According to MACE-MPA-0 (machine-learned potential), MgSr (Pm-3m, #221) has a formation energy per atom of -0.1 eV per atom.